FeSn2 in I4/mcm
functional: r2SCAN meta-GGA
magnetization M: 0.0 μ_B/atom

monoclinic CrMo₂Se₄S₂ in Pc
functional: r2SCAN+rVV10
magnetization M: 0.0 μ_B/atom

cubic Ra₂CrNpO₆ in Fm-3m
functional: r2SCAN+U
magnetization M: 0.0 μ_B/atom

LiGdS2 in I41/amd
functional: r2SCAN meta-GGA
magnetization M: 0.0 μ_B/atom

orthorhombic Ti₆Mn₅Rh in Immm
functional: r2SCAN meta-GGA
magnetization M: 0.3 μ_B/atom

orthorhombic Pb₂AuUS₅ in Cmc2₁
functional: r2SCAN+rVV10
magnetization M: 0.0 μ_B/atom

monoclinic Ba₄Cu₂O₇ in P2₁/c
functional: r2SCAN meta-GGA
magnetization M: 0.0 μ_B/atom

monoclinic CsLiPaTe₃ in P2₁/m
functional: r2SCAN+rVV10
magnetization M: 0.0 μ_B/atom

monoclinic CsCu₂F₅ in P2₁/c
functional: r2SCAN meta-GGA
magnetization M: 0.0 μ_B/atom

trigonal YbBPO₅ in P3₂21
functional: r2SCAN meta-GGA
magnetization M: 0.0 μ_B/atom

hexagonal Gd₅Si₃ in P6₃/mcm
functional: r2SCAN meta-GGA
magnetization M: 4.8 μ_B/atom

orthorhombic CrRuO₄ in Cmmm
functional: r2SCAN+U
magnetization M: 0.0 μ_B/atom